Calculated properties

Formula  Space group  System  Method  Result
In₃Te₄  #166  ε_biax = +0.5% in the (0001) plane  r2SCAN+D3(BJ)  density of states within about 0.2 eV of the Fermi energy 0.203 states/eV per atom; E_strained − E_unstrained 0.442 meV atom⁻¹; average of the two in-plane principal stresses (tension taken as positive) 0.395 GPa
GdNi₄Sn  #65  -  r²SCAN  density of states within about 0.2 eV of the Fermi energy 0.731 states/eV per atom; spin polarisation in the vicinity of the Fermi level 4.61 %; maximum local spin moment 7.035 Bohr magnetons
ZrMoSi₂  #25  -  DFT-LDA  density of states within about 0.2 eV of the Fermi energy 0.459 states/eV per atom; Fermi-surface average of vF 5.331 10⁵ m/s
Ta2Cr  P4/nmm  -  GGA-PBEsol  density of states within about 0.2 eV of the Fermi energy 1.027 states/eV per atom; isotropic shear modulus μ (Hill approximation) 47.81 GPa; aggregate Young's modulus Y (VRH) 133.7 GPa; elastic modulus C11 305.8 GPa; elastic modulus C12 184.7 GPa; elastic modulus C13 172.9 GPa